First-principles data

[r2SCAN meta-GGA] oxygen-vacancy–hydrogen complex near the interface of o-Hf0.5Zr0.5O2(100) grown on a-SiO2, 0.3 Å into the orthorhombic Hf0.5Zr0.5O2 from interface 2 (remark: one site in one model; the passivant doesn't stay bonded at the defect; includes a wider rearrangement of the stack; its depth differs with its charge; not checked against measurements): binding energy (positive if bound) relative to interstitial H 2.8 Å into the amorphous SiO2 (Fermi level at the CBM of orthorhombic Hf0.5Zr0.5O2) = -1.31 eV